First-principles data

At the scalar-relativistic PBE0 level, a pair of neutral Sc and Ba atoms in vacuum (lowest electronic state found, relative to the separate atoms) (remark: not checked against measurements) shows an interaction energy (2 Å apart) of 3.995 eV, an interaction energy (2.2 Å apart) of 1.644 eV, an interaction energy (2.4 Å apart) of 0.496 eV and an interaction energy (2.6 Å apart) of -0.041 eV. At the scalar-relativistic ωB97M-V level, a pair of neutral Sb and Ba atoms in vacuum (lowest electronic state found, relative to the separate atoms) (remark: not checked against measurements) shows an interaction energy (2.4 Å apart) of 0.437 eV and an interaction energy (2.6 Å apart) of -0.715 eV. At the scalar-relativistic r2SCAN level, a pair of neutral Lu and Bi atoms in vacuum (lowest electronic state found, relative to the separate atoms) (remark: not checked against measurements; lacks spin-orbit coupling, which matters here) shows an interaction energy (2 Å apart) of 4.154 eV, an interaction energy (2.2 Å apart) of 0.252 eV, an interaction energy (2.4 Å apart) of -1.429 eV and an interaction energy (2.6 Å apart) of -1.917 eV. According to scalar-relativistic LDA, a free pair of neutral fluorine atoms (lowest electronic state found, relative to the separate atoms) (remark: not checked against measurements) has an interaction energy (0.07 Å apart) of 10520.5 eV, an interaction energy (0.1 Å apart) of 6245.5 eV, an interaction energy (0.125 Å apart) of 4372.3 eV, an interaction energy (0.15 Å apart) of 3210.3 eV, an interaction energy (0.2 Å apart) of 1927.3 eV and an interaction energy (0.25 Å apart) of 1260.8 eV. According to scalar-relativistic Hartree-Fock, a pair of neutral Ba and Lu atoms in vacuum (lowest electronic state found, relative to the separate atoms) (remark: not checked against measurements) has an interaction energy (2.6 Å apart) of 1.276 eV and an interaction energy (2.8 Å apart) of 0.363 eV. At the scalar-relativistic r2SCAN level, a pair of neutral Sc and Mn atoms in vacuum (lowest electronic state found, relative to the separate atoms) (remark: not checked against measurements) shows an interaction energy (0.2 Å apart) of 9886.3 eV, an interaction energy (0.25 Å apart) of 6143.2 eV, an interaction energy (0.3 Å apart) of 3956.6 eV, an interaction energy (0.35 Å apart) of 2645.7 eV, an interaction energy (0.4 Å apart) of 1843.4 eV and an interaction energy (0.45 Å apart) of 1335.9 eV. According to scalar-relativistic Hartree-Fock, a pair of neutral H and Hf atoms in vacuum (lowest electronic state found, relative to the separate atoms) (remark: not checked against measurements) has an interaction energy (0.07 Å apart) of 7911.7 eV, an interaction energy (0.1 Å apart) of 4512.8 eV, an interaction energy (0.125 Å apart) of 3097.7 eV, an interaction energy (0.15 Å apart) of 2228.4 eV, an interaction energy (0.2 Å apart) of 1245.9 eV and an interaction energy (0.25 Å apart) of 752.8 eV. At the scalar-relativistic PBE0 level, a pair of neutral Li and K atoms in vacuum (lowest electronic state found, relative to the separate atoms) (remark: not checked against measurements) shows an interaction energy (0.05 Å apart) of 11631.6 eV, an interaction energy (0.07 Å apart) of 7419.9 eV, an interaction energy (0.1 Å apart) of 4419.9 eV, an interaction energy (0.125 Å apart) of 3124.2 eV, an interaction energy (0.15 Å apart) of 2326.4 eV and an interaction energy (0.2 Å apart) of 1431.7 eV. At the scalar-relativistic LDA level, a pair of neutral Al and Fe atoms in vacuum (lowest electronic state found, relative to the separate atoms) (remark: not checked against measurements) shows an interaction energy (0.15 Å apart) of 11413.0 eV, an interaction energy (0.2 Å apart) of 6516.2 eV, an interaction energy (0.25 Å apart) of 4145.4 eV, an interaction energy (0.3 Å apart) of 2752.1 eV, an interaction energy (0.35 Å apart) of 1851.5 eV and an interaction energy (0.4 Å apart) of 1284.9 eV. At the scalar-relativistic CCSD(T) level, a pair of neutral S and Tc atoms in vacuum (lowest electronic state found, relative to the separate atoms) (remark: not checked against measurements) shows an interaction energy (0.7 Å apart) of 447.0 eV, an interaction energy (0.8 Å apart) of 279.8 eV, an interaction energy (0.9 Å apart) of 173.8 eV, an interaction energy (1 Å apart) of 106.4 eV, an interaction energy (1.1 Å apart) of 65.75 eV and an interaction energy (1.2 Å apart) of 40.54 eV. According to scalar-relativistic r2SCAN, a pair of neutral He and Sn atoms in vacuum (lowest electronic state found, relative to the separate atoms) (remark: not checked against measurements) has an interaction energy (0.8 Å apart) of 55.72 eV, an interaction energy (0.9 Å apart) of 35.60 eV, an interaction energy (1 Å apart) of 22.79 eV, an interaction energy (1.1 Å apart) of 14.66 eV, an interaction energy (1.2 Å apart) of 9.509 eV and an interaction energy (1.3 Å apart) of 6.225 eV. At the scalar-relativistic r2SCAN level, a pair of neutral Mg and Cu atoms in vacuum (lowest electronic state found, relative to the separate atoms) (remark: not checked against measurements) shows an interaction energy (0.15 Å apart) of 11620.6 eV, an interaction energy (0.2 Å apart) of 6661.6 eV, an interaction energy (0.25 Å apart) of 4253.2 eV, an interaction energy (0.3 Å apart) of 2783.8 eV, an interaction energy (0.35 Å apart) of 1875.7 eV and an interaction energy (0.4 Å apart) of 1307.2 eV.